| Formula | Symmetry | Case | Theory | Result |
|---|---|---|---|---|
| ordered CuInS0.5Te1.5 | C2, No. 5 | - | MS1 | mean atomic volume 27.6 A^3/atom |
| ordered SrGaAlTe2.5S1.5 | P1, No. 1 | - | WC | mixing enthalpy with respect to P4/nbm SrGaAlTe4 and P4/nbm SrGaAlS4 36.00 meV atom⁻¹ |
| FePt3B2 | Fmm2, No. 42 | - | r2SCAN-L | D(E) averaged from about 0.2 eV below to about 0.2 eV above EF 0.600 states/eV per atom; spin polarization ratio near the Fermi energy -36.71 %; maximum site-projected spin moment 2.728 Bohr magnetons |
| Y2PdAg | Fm-3m | - | BEEF-vdW | enthalpy of formation -0.58 eV/atom |
| ordered In0.375Ga0.625Se0.625S0.375 | P3m1, No. 156 | +0.75% (0001) biaxial strain | B1WC | theoretical minimum direct band gap 1.428 eV |
| CdYAsSe | R3m | - | PET-OMat-S (machine-learned potential) | mean atomic volume 32.3 A^3/atom |
| B7NP6 | I-4m2, No. 119 | uniaxially strained by -3.6% along [001] | PET-MAD-S 1.6 (machine-learned potential) | mean atomic volume 10.6 A^3/atom |
| LiAlSn | F-43m, No. 216 | in the unit cell of LiAlGe | MS2 | D(E) averaged from about 0.2 eV below to about 0.2 eV above EF 0.030 states/eV per atom |